## tetragonal ZnMgO2 (I41/amd)
r2SCAN meta-GGA results
E_f: -2.26 eV atom⁻¹

## KSbS2 (P2/c)
DFT (PBEsol) results
donor level depth E_C − E_D (hydrogenic model): 7.4 meV
donor Bohr radius: 31.8 Å
static dielectric constant for point-charge screening: 33.2

## LiBe2InTe4 (I-4), Na on Be's site
the study of a defect (r2SCAN, against HSE06's band edges) results
ΔH_f of the defect at E_F = E_VBM + E_g/2 in its most favorable growth limit: 0.87 eV

## rhombohedral Ta3GaAg3KO12 (R-3m), (01-15) slab
r2SCAN meta-GGA results
remark: perhaps lowered by a distortion
surface energy σ: 0.40 J m-2

## tetragonal SnSiS4 (I-4)
DD-r2SCANH with spin-orbit coupling results
DD-r²SCANH E_g(min. direct) − E_g(fundamental): 0.05 eV

## KIn3C2 (Pmmm)
r2SCAN meta-GGA results
E_f: -0.14 eV atom⁻¹

## orthorhombic AlMn4B5 (Cmcm)
r2SCAN meta-GGA results
magnetic moment: 0.00 μB per atom

## monoclinic MgCu2SiSe3S (Cm)
r2SCANh results
average volume per atom: 21.0 Å³ per atom

## orthorhombic W6Ti4O25 (Cmc21)
r2SCAN+U results
maximum local magnetic moment: 0.68 μB
μ_0M: 0.00 T
energy gain of the FM state over the most stable alternative spin configuration: -9 meV per magnetic atom

## orthorhombic InCuIr2Hf3Sb2 (Imm2), (021) slab
DFT (PBEsol) results
remark: may be polar
surface energy σ: 1.93 J m-2

## PtTh2N2 (P-3m1)
r2SCAN+rVV10 results
G: 51 GPa
Young's modulus: 137 GPa

## tetragonal Zn10Mg5Cu2Te16 (I-42m)
r2SCAN meta-GGA results
G: 20 GPa
Young's modulus: 53 GPa